Relaxed structures from a DFT study of Be on Si's site at the C core of the Lomer edge dislocation in SiC (F-43m)

They can include metastable forms and reference structures, such as a clean host or a free molecule. Learned potentials proposed many of the starting structures, and made any amorphous part.

The defect in the dipole's cell (BeC280Si279), relaxed in r2SCAN:
560
Lattice="15.3561 -15.482 -1.5404 15.3562 15.482 1.5401 0 0 12.3218" pbc="T T T"
Si 15.311 -13.822 0.001
C 13.911 -12.656 0.001
C 16.966 -12.726 0
Si 15.744 -9.4 0
Si 18.826 -9.443 0
Si 12.73 -9.327 0
Si 9.702 -9.233 0.003
C 20.431 -8.353 0
C 14.271 -8.269 0
C 17.311 -8.306 0
C 8.187 -8.195 0.004
C 11.261 -8.219 -0.001
Si 6.65 -5.163 0
Si 9.725 -5.164 0
Si 12.731 -5.076 -0.001
Si 15.73 -4.991 0
Si 18.821 -4.947 0
Si 21.967 -4.877 0
Si 25.121 -4.877 0
C 8.187 -4.177 0
C 5.179 -4.059 0
C 11.195 -4.06 0
C 14.162 -3.909 0
C 17.213 -3.861 0
C 20.34 -3.788 0
C 26.748 -3.788 0
C 23.544 -3.689 0
Si 7.038 -1.039 0
Si 9.337 -1.039 0
Si 4.177 -0.677 0
Si 12.198 -0.678 0
Si 1.125 -0.583 0
Si 15.25 -0.584 0
Si 18.356 -0.514 0
Si 28.732 -0.514 0
Si 21.552 -0.351 0
Si 25.536 -0.352 0
C 15.067 -14.908 1.541
Si 14.072 -11.566 1.541
Si 17.122 -11.632 1.541
C 18.759 -10.561 1.54
C 15.663 -10.491 1.541
C 12.676 -10.377 1.542
Si 8.187 -7.184 1.542
Si 11.265 -7.193 1.541
Si 14.284 -7.199 1.54
Si 17.324 -7.193 1.54
Si 20.435 -7.203 1.54
Si 23.544 -7.206 1.54
C 6.641 -6.176 1.541
C 9.733 -6.176 1.541
C 12.774 -6.123 1.538
C 15.785 -6.084 1.54
C 18.866 -6.074 1.54
C 21.988 -6.034 1.54
Si 8.187 -3.174 1.54
Si 5.251 -3.017 1.54
Si 11.124 -3.017 1.54
Si 14.039 -2.823 1.54
Si 17.096 -2.759 1.54
Si 20.258 -2.662 1.539
Si 26.83 -2.662 1.54
Si 23.544 -2.531 1.54
C 6.771 -2.048 1.54
C 9.603 -2.049 1.54
C 3.93 -1.759 1.54
C 12.445 -1.759 1.54
C 15.464 -1.672 1.54
C 18.559 -1.611 1.54
C 28.529 -1.611 1.54
C 21.773 -1.473 1.539
C 25.315 -1.473 1.539
Si 6.234 1.435 1.54
Si 10.141 1.435 1.54
Si 3.046 1.597 1.541
Si 13.329 1.597 1.54
Si 16.42 1.66 1.541
Si 19.445 1.755 1.543
Si 27.642 1.755 1.543
Si 22.275 2.119 1.529
Si 24.811 2.117 1.53
C 8.188 2.41 1.54
C 4.779 2.655 1.54
C 11.596 2.655 1.54
C 14.765 2.756 1.541
C 17.82 2.827 1.542
C 20.704 3.048 1.544
C 26.382 3.047 1.544
C 23.544 3.382 1.523
Si 6.622 5.946 1.54
Si 9.754 5.946 1.54
Si 12.905 6.039 1.54
Si 15.987 6.083 1.541
Si 18.999 6.156 1.54
Si 22.028 6.249 1.543
C 8.188 7.111 1.54
C 11.3 7.129 1.54
C 14.42 7.177 1.54
C 17.459 7.214 1.54
C 20.47 7.263 1.538
Si 19 10.407 1.539
Si 12.911 10.535 1.54
Si 16.001 10.492 1.54
C 14.518 11.621 1.54
C 17.569 11.573 1.54
Si 15.314 -13.821 3.081
C 13.916 -12.654 3.081
C 16.969 -12.726 3.081
Si 15.747 -9.398 3.081
Si 18.828 -9.442 3.08
Si 12.736 -9.321 3.081
Si 9.728 -9.207 3.085
C 20.432 -8.352 3.08
C 14.276 -8.266 3.081
C 17.313 -8.305 3.08
C 8.187 -8.193 3.083
C 11.27 -8.208 3.082
Si 6.649 -5.161 3.08
Si 9.725 -5.161 3.08
Si 12.732 -5.074 3.08
Si 15.731 -4.99 3.08
Si 18.821 -4.947 3.08
Si 21.967 -4.877 3.08
Si 25.121 -4.877 3.08
C 8.187 -4.176 3.08
C 5.178 -4.059 3.08
C 11.197 -4.059 3.08
C 14.163 -3.909 3.079
C 17.214 -3.861 3.08
C 20.34 -3.788 3.08
C 26.748 -3.788 3.08
C 23.544 -3.689 3.08
Si 7.038 -1.039 3.081
Si 9.338 -1.04 3.081
Si 4.177 -0.678 3.081
Si 12.198 -0.678 3.08
Si 1.126 -0.584 3.081
Si 15.249 -0.584 3.081
Si 18.355 -0.516 3.081
Si 28.733 -0.516 3.081
Si 21.552 -0.354 3.077
Si 25.536 -0.355 3.077
C 5.897 0.377 3.081
C 10.478 0.377 3.081
C 2.799 0.514 3.081
C 13.576 0.514 3.081
C 16.664 0.574 3.081
C 19.761 0.671 3.082
C 27.326 0.671 3.082
C 22.727 1.081 3.074
C 24.36 1.079 3.074
Si 8.188 3.578 3.081
Si 4.907 3.762 3.081
Si 11.468 3.761 3.081
Si 14.609 3.849 3.081
Si 17.659 3.916 3.082
Si 20.61 4.1 3.083
Si 26.476 4.1 3.083
Si 23.543 4.284 3.075
C 6.596 4.784 3.081
C 9.779 4.783 3.081
C 12.972 4.921 3.081
C 16.068 4.991 3.081
C 19.054 5.106 3.082
C 22.012 5.27 3.092
C 25.075 5.27 3.092
Si 11.297 8.279 3.081
Si 14.407 8.289 3.08
Si 17.446 8.284 3.08
Si 20.465 8.29 3.081
C 9.743 9.448 3.08
C 12.865 9.408 3.08
C 15.946 9.398 3.08
C 18.957 9.359 3.078
Si 14.636 12.723 3.08
Si 17.692 12.659 3.08
C 16.268 13.811 3.08
C 15.068 -14.908 4.621
Si 14.073 -11.565 4.621
Si 17.123 -11.632 4.621
C 18.76 -10.56 4.621
C 15.664 -10.49 4.621
C 12.677 -10.376 4.621
Si 8.187 -7.181 4.621
Si 11.272 -7.186 4.621
Si 14.287 -7.197 4.621
Si 17.325 -7.192 4.621
Si 20.435 -7.202 4.621
Si 23.544 -7.206 4.621
C 6.64 -6.175 4.621
C 9.734 -6.175 4.621
C 12.777 -6.119 4.621
C 15.787 -6.083 4.621
C 18.867 -6.074 4.621
C 21.989 -6.034 4.621
Si 8.187 -3.174 4.621
Si 5.251 -3.017 4.621
Si 11.124 -3.017 4.621
Si 14.039 -2.824 4.621
Si 17.096 -2.76 4.621
Si 20.257 -2.663 4.62
Si 26.831 -2.663 4.62
Si 23.544 -2.533 4.62
C 6.771 -2.048 4.621
C 9.604 -2.049 4.621
C 3.93 -1.759 4.621
C 12.445 -1.759 4.621
C 15.463 -1.673 4.621
C 18.558 -1.612 4.621
C 28.529 -1.612 4.621
C 21.772 -1.475 4.619
C 25.316 -1.475 4.619
Si 6.234 1.435 4.621
Si 10.141 1.435 4.621
Si 3.048 1.597 4.621
Si 13.327 1.597 4.621
Si 16.417 1.661 4.621
Si 19.439 1.757 4.622
Si 27.648 1.757 4.621
Si 22.257 2.089 4.62
Si 24.83 2.088 4.62
C 8.188 2.409 4.621
C 4.78 2.655 4.621
C 11.595 2.655 4.621
C 14.762 2.756 4.621
C 17.815 2.828 4.621
C 20.7 3.047 4.621
C 26.386 3.047 4.621
C 23.544 3.326 4.625
Si 6.622 5.946 4.621
Si 9.753 5.946 4.621
Si 12.904 6.04 4.621
Si 15.984 6.084 4.621
Si 18.994 6.162 4.621
Si 22.003 6.275 4.625
C 8.188 7.112 4.621
C 11.299 7.13 4.621
C 14.418 7.177 4.621
C 17.455 7.217 4.621
C 20.461 7.275 4.622
Si 18.999 10.408 4.62
Si 12.911 10.535 4.62
Si 16 10.492 4.62
C 14.517 11.622 4.62
C 17.568 11.574 4.62
Si 15.314 -13.821 6.161
C 13.916 -12.654 6.16
C 16.969 -12.725 6.161
Si 15.747 -9.398 6.161
Si 18.828 -9.442 6.161
Si 12.736 -9.321 6.161
Si 9.728 -9.207 6.157
C 20.432 -8.352 6.161
C 14.276 -8.266 6.161
C 17.313 -8.304 6.161
C 8.187 -8.193 6.159
C 11.27 -8.208 6.16
Si 6.649 -5.161 6.161
Si 9.725 -5.161 6.161
Si 12.732 -5.074 6.162
Si 15.731 -4.99 6.161
Si 18.821 -4.947 6.161
Si 21.967 -4.877 6.161
Si 25.121 -4.877 6.161
C 8.187 -4.176 6.161
C 5.178 -4.059 6.161
C 11.196 -4.059 6.162
C 14.163 -3.909 6.162
C 17.214 -3.861 6.161
C 20.34 -3.788 6.161
C 26.748 -3.788 6.161
C 23.544 -3.689 6.161
Si 7.038 -1.039 6.161
Si 9.337 -1.04 6.161
Si 4.177 -0.678 6.161
Si 12.197 -0.678 6.161
Si 1.126 -0.584 6.161
Si 15.249 -0.585 6.161
Si 18.355 -0.516 6.161
Si 28.733 -0.516 6.161
Si 21.551 -0.362 6.161
Si 25.536 -0.362 6.161
C 5.897 0.377 6.161
C 10.478 0.377 6.161
C 2.799 0.514 6.161
C 13.576 0.514 6.161
C 16.663 0.574 6.161
C 19.76 0.672 6.161
C 27.327 0.672 6.161
C 22.725 1.07 6.161
C 24.362 1.069 6.161
Si 8.188 3.578 6.161
Si 4.907 3.762 6.161
Si 11.468 3.761 6.161
Si 14.608 3.85 6.161
Si 17.658 3.917 6.161
Si 20.61 4.1 6.161
Si 26.477 4.099 6.161
Si 23.543 4.288 6.161
C 6.596 4.784 6.161
C 9.779 4.784 6.161
C 12.971 4.921 6.161
C 16.067 4.992 6.161
C 19.054 5.107 6.161
C 22.013 5.27 6.161
C 25.074 5.27 6.161
Si 11.296 8.28 6.161
Si 14.406 8.29 6.161
Si 17.444 8.285 6.161
Si 20.459 8.296 6.161
C 9.743 9.448 6.161
C 12.864 9.408 6.161
C 15.944 9.399 6.161
C 18.954 9.364 6.161
Si 14.636 12.723 6.161
Si 17.692 12.659 6.161
C 16.268 13.81 6.161
C 15.067 -14.907 7.701
Si 14.072 -11.566 7.7
Si 17.122 -11.632 7.701
C 18.759 -10.561 7.701
C 15.663 -10.491 7.701
C 12.676 -10.377 7.7
Si 8.187 -7.184 7.7
Si 11.265 -7.193 7.701
Si 14.284 -7.199 7.702
Si 17.324 -7.193 7.701
Si 20.435 -7.203 7.701
Si 23.544 -7.206 7.701
C 6.641 -6.176 7.701
C 9.733 -6.176 7.701
C 12.773 -6.123 7.704
C 15.785 -6.084 7.702
C 18.866 -6.074 7.701
C 21.988 -6.034 7.701
Si 8.187 -3.174 7.702
Si 5.251 -3.017 7.702
Si 11.124 -3.017 7.702
Si 14.039 -2.823 7.702
Si 17.095 -2.76 7.701
Si 20.257 -2.663 7.702
Si 26.831 -2.663 7.702
Si 23.544 -2.533 7.702
C 6.771 -2.048 7.702
C 9.603 -2.049 7.702
C 3.93 -1.759 7.702
C 12.445 -1.759 7.702
C 15.463 -1.672 7.702
C 18.558 -1.612 7.701
C 28.529 -1.612 7.701
C 21.772 -1.475 7.703
C 25.315 -1.475 7.703
Si 6.234 1.436 7.701
Si 10.141 1.435 7.701
Si 3.048 1.597 7.701
Si 13.327 1.597 7.701
Si 16.417 1.661 7.701
Si 19.439 1.757 7.701
Si 27.648 1.757 7.7
Si 22.257 2.089 7.702
Si 24.83 2.088 7.702
C 8.188 2.409 7.701
C 4.78 2.656 7.701
C 11.595 2.655 7.701
C 14.762 2.756 7.701
C 17.815 2.828 7.701
C 20.7 3.047 7.701
C 26.386 3.047 7.701
C 23.543 3.326 7.697
Si 6.622 5.946 7.701
Si 9.753 5.946 7.701
Si 12.903 6.04 7.701
Si 15.984 6.084 7.701
Si 18.994 6.162 7.701
Si 22.003 6.275 7.697
C 8.188 7.112 7.701
C 11.299 7.13 7.701
C 14.418 7.178 7.701
C 17.455 7.217 7.701
C 20.461 7.275 7.7
Si 18.999 10.408 7.702
Si 12.91 10.535 7.701
Si 16 10.492 7.702
C 14.517 11.621 7.702
C 17.568 11.574 7.702
Si 15.311 -13.822 9.241
C 13.911 -12.656 9.24
C 16.966 -12.726 9.241
Si 15.744 -9.4 9.241
Si 18.826 -9.443 9.241
Si 12.73 -9.327 9.242
Si 9.702 -9.233 9.239
C 20.431 -8.353 9.241
C 14.271 -8.269 9.242
C 17.311 -8.305 9.242
C 8.187 -8.195 9.237
C 11.261 -8.219 9.243
Si 6.65 -5.163 9.242
Si 9.724 -5.164 9.242
Si 12.731 -5.076 9.243
Si 15.729 -4.991 9.242
Si 18.82 -4.947 9.242
Si 21.967 -4.877 9.242
Si 25.121 -4.877 9.242
C 8.187 -4.177 9.242
C 5.179 -4.059 9.242
C 11.195 -4.06 9.242
C 14.161 -3.909 9.242
C 17.213 -3.861 9.242
C 20.34 -3.788 9.242
C 26.748 -3.788 9.242
C 23.544 -3.689 9.242
Si 7.038 -1.039 9.242
Si 9.337 -1.039 9.242
Si 4.177 -0.677 9.242
Si 12.198 -0.678 9.242
Si 1.126 -0.584 9.242
Si 15.249 -0.584 9.241
Si 18.355 -0.516 9.241
Si 28.733 -0.516 9.241
Si 21.552 -0.355 9.245
Si 25.536 -0.354 9.245
C 5.897 0.377 9.242
C 10.478 0.377 9.242
C 2.799 0.515 9.242
C 13.576 0.514 9.242
C 16.664 0.575 9.241
C 19.761 0.671 9.24
C 27.326 0.671 9.24
C 22.726 1.081 9.248
C 24.36 1.08 9.249
Si 8.188 3.578 9.242
Si 4.907 3.762 9.242
Si 11.468 3.761 9.242
Si 14.609 3.85 9.241
Si 17.659 3.916 9.24
Si 20.61 4.1 9.239
Si 26.476 4.1 9.239
Si 23.543 4.284 9.247
C 6.596 4.784 9.242
C 9.779 4.784 9.242
C 12.972 4.921 9.242
C 16.068 4.991 9.241
C 19.054 5.106 9.24
C 22.012 5.27 9.23
C 25.075 5.27 9.23
Si 11.297 8.279 9.242
Si 14.407 8.289 9.242
Si 17.446 8.284 9.242
Si 20.465 8.29 9.241
C 9.743 9.448 9.242
C 12.865 9.408 9.242
C 15.946 9.398 9.242
C 18.957 9.359 9.244
Si 14.636 12.723 9.242
Si 17.692 12.659 9.242
C 16.268 13.81 9.242
C 15.066 -14.907 10.782
Si 14.067 -11.572 10.782
Si 17.12 -11.634 10.782
C 18.758 -10.561 10.782
C 15.659 -10.492 10.782
C 12.67 -10.381 10.782
Si 8.187 -7.19 10.782
Si 11.263 -7.198 10.782
Si 14.282 -7.2 10.782
Si 17.323 -7.194 10.782
Si 20.434 -7.203 10.782
Si 23.544 -7.206 10.782
C 6.643 -6.179 10.782
C 9.731 -6.18 10.782
C 12.771 -6.125 10.782
C 15.784 -6.085 10.782
C 18.866 -6.075 10.782
C 21.988 -6.034 10.782
Si 8.187 -3.174 10.782
Si 5.251 -3.017 10.782
Si 11.123 -3.017 10.782
Si 14.039 -2.823 10.782
Si 17.096 -2.759 10.782
Si 20.258 -2.662 10.782
Si 26.83 -2.662 10.782
Si 23.544 -2.531 10.782
C 6.772 -2.048 10.782
C 9.603 -2.048 10.782
C 3.93 -1.759 10.782
C 12.445 -1.759 10.782
C 15.463 -1.672 10.782
C 18.559 -1.611 10.782
C 28.529 -1.611 10.782
C 21.773 -1.473 10.783
C 25.315 -1.473 10.783
Si 6.234 1.436 10.782
Si 10.141 1.435 10.782
Si 3.046 1.597 10.782
Si 13.329 1.597 10.782
Si 16.42 1.66 10.781
Si 19.445 1.755 10.778
Si 27.642 1.755 10.779
Si 22.275 2.119 10.792
Si 24.811 2.117 10.793
C 8.188 2.41 10.782
C 4.779 2.656 10.782
C 11.596 2.655 10.782
C 14.765 2.756 10.782
C 17.819 2.827 10.781
C 20.704 3.048 10.778
C 26.382 3.047 10.778
C 23.543 3.382 10.799
Si 6.622 5.946 10.782
Si 9.753 5.946 10.782
Si 12.905 6.039 10.782
Si 15.987 6.083 10.782
Si 18.999 6.156 10.782
Si 22.028 6.249 10.778
C 8.188 7.112 10.782
C 11.3 7.13 10.782
C 14.42 7.177 10.782
C 17.459 7.215 10.782
C 20.469 7.264 10.784
Si 19 10.407 10.783
Si 12.911 10.535 10.782
Si 16.001 10.492 10.782
C 14.518 11.621 10.782
C 17.569 11.573 10.782
C 5.897 0.377 12.322
C 10.478 0.377 12.322
C 2.798 0.515 12.322
C 13.577 0.514 12.322
C 16.665 0.575 12.322
C 19.763 0.675 12.322
C 27.325 0.674 12.322
C 22.729 1.084 12.322
C 24.357 1.082 12.322
Si 8.188 3.578 12.322
Si 4.906 3.761 12.322
Si 11.469 3.761 12.322
Si 14.611 3.848 12.322
Si 17.663 3.911 12.322
Si 20.625 4.082 12.322
Si 26.459 4.082 12.322
Be 23.544 4.212 12.322
C 6.596 4.784 12.322
C 9.78 4.783 12.322
C 12.974 4.921 12.322
C 16.072 4.99 12.322
C 19.06 5.103 12.322
C 21.989 5.278 12.322
C 25.096 5.279 12.322
Si 11.297 8.279 12.322
Si 14.408 8.289 12.322
Si 17.448 8.283 12.322
Si 20.467 8.285 12.322
C 9.743 9.448 12.322
C 12.866 9.408 12.322
C 15.947 9.398 12.322
C 18.959 9.358 12.322
Si 14.636 12.724 12.322
Si 17.692 12.659 12.322
C 16.268 13.811 12.322
